Task: estimate the DFT (r2SCAN) result for V substituting for Ti (site 2 of 2) in Ti4GaC2Se (space group P-6m2) (1 in 16).
Answer: lattice parameter a 3.161 Å, length of lattice vector c 12.41 Å, ⟨d_NN⟩ (dopant site, 3-fold coordination) 2.061 Å and relative change in volume per atom -0.940 %